According to rev-vdW-DF2, carbon dioxide phase III (-1.2% uniaxial strain along [100]) has a hole eff. mass (directional harmonic avg.) of 2.849 m_0, an E(ε) − E(0) of 0.249 meV per atom and a uniaxial normal stress (compression negative) of -0.165 GPa.

According to r2SCAN meta-GGA, InLiNaSbS4 (No. 10) has a me* of 0.45 m_0.

At the HSE06+D3(BJ) level, V3Se2Te4 (No. 156) (on the lattice of Mo3Se2Te4) shows a magnetization M of 0.35 μB/atom.

At the B3LYP level, KLaTi2O6 (Amm2) (started as Cm) shows a calculated Eg of 3.73 eV.

At the GGA-PBEsol level, Al4Co3Pt (No. 123) shows a DOS near EF (about ±0.2 eV) of 0.340 states/eV per atom, a Hill-averaged shear modulus GH of 108.4 GPa, a modulus of elasticity (Hill average) of 274.7 GPa, a single-crystal elastic constant C11 of 358.8 GPa, a single-crystal elastic constant C12 of 88.63 GPa and a single-crystal elastic constant C13 of 152.9 GPa.

At the HSE06 hybrid DFT level, ordered Mg0.6Hg0.4Se (No. 119) (+1.5% biaxial strain in the (001) plane) shows a calculated Eg of 1.45 eV.

According to GGA-PBEsol, Al9Mn3Y (No. 12) has an a of 4.943 Å, a lattice constant b of 12.50 Å, a lattice parameter c of 6.689 Å, a mass density of 4.283 g/cc, an average nearest-neighbor distance of 2.548 Å and a ∠(a, c) of the conventional cell of 111.3 degrees.

In the lab, unstrained SnS (orthorhombic, Pnma) shows a band gap of 1.08 eV (single crystal, 300 K, indirect, optical absorption). According to LMBJ, beta-stannous sulfide (No. 63) (+2% biaxial strain in the (010) plane, other dimensions held) has a calculated Eg of 1.12 eV.

According to HSE06 hybrid DFT, KHF2 (P63/mmc) (on the lattice of TlHF2) (remark: doubtful) has a hole eff. mass (directional harmonic avg.) of 5.816 m_0.

According to DFT-LDA, Al2InNAs2 (No. 156) has a DOS near EF (about ±0.4 eV) of 0.130 states/eV per atom.

According to r2SCAN meta-GGA, HfNb5VN7 (I4mm) has a magnetization M of 0.11 μB/atom.

At the AM05 level, InNb2Ti (No. 131) shows a DOS near EF (about ±0.2 eV) of 1.456 states/eV per atom.